DFT results

| Formula | Case | Functional | Remark | Result |
|---|---|---|---|---|
| amorphous Al2O3 with 7.2 OH per nm² | reaction [CHO2]* + MoO2Cl2 → Cl* + [CHO2]MoO2Cl* at a full inhibitor layer of HCOOH (bound by HCOOH + OH* → CHO2* + H2O; 4.5 per nm²), 1.11 nm² cell, gas at 10 Pa | transition-state theory on HSE06-D3(BJ)//r2SCAN+rVV10 | not checked against measurements; an unconfirmed saddle; one patch of a glass that a learned potential made; the slab has a lower form; with estimated vibrations | log10 of the rate constant of the reaction from the adsorbed state in s⁻¹ (400 °C) 1.2 |
| amorphous Si3N4 with surface densities of 4.3 NH2 and 4.3 NH per nm² | reaction [C5H7O2]* + Ti(NMe2)4 → NMe2* + [C5H7O2]Ti(NMe2)3 (Ti(NMe2)4 = tetrakis(dimethylamido)titanium) at a full inhibitor layer of acetylacetone (enol) (bound by Hacac + NH2* → C5H7O2* + NH3; 3.4 per nm²), less one molecule per cell,, supercell area 1.16 nm², p_gas = 10 Pa | transition-state theory on HSE06-D3(BJ)//r2SCAN+rVV10 | not checked against measurements; from a constrained structure, not a true saddle; its edge-sharing tetrahedra may be unusually reactive; one patch of a glass that a learned potential made; the slab has a lower form; with estimated vibrations | log10 of the rate constant of the reaction from the adsorbed state in s⁻¹ (250 °C) -25.3 |
| amorphous SiO2 surface with an OH density of 4.1 nm⁻² | reaction O-[C3H9Si]* + MoO2Br2 → O-MoOBr2(O[C3H9Si])* at a full inhibitor layer of (dimethylamino)trimethylsilane (bound by SiMe3(NMe2) + H* → SiC3H9* + C2H7N; 2.8 per nm²), supercell area 1.45 nm², p_gas = 10 Pa | transition-state theory on HSE06-D3(BJ)//r2SCAN+rVV10 | not checked against measurements; one patch of a glass that a learned potential made; the slab has a lower form; with estimated vibrations | log10 of the rate constant of the reaction from the adsorbed state in s⁻¹ (400 °C) -0.8 |
| bare Ru(0001) | reaction [C2H5S]* + Ru(EtCp)2 → EtCp* + [C2H5S]Ru(EtCp) (Ru(EtCp)2 = bis(ethylcyclopentadienyl)ruthenium) at a full inhibitor layer of diethyl disulfide (bound by Et2S2 → 2 C2H5S*; 2.5 per nm²), 1.57 nm² cell, gas at 10 Pa | transition-state theory on optB88-vdW//r2SCAN+rVV10 | not checked against measurements; from a constrained structure, not a true saddle; with estimated vibrations | log10 of the rate constant of the reaction from the adsorbed state in s⁻¹ (250 °C) -22.7 |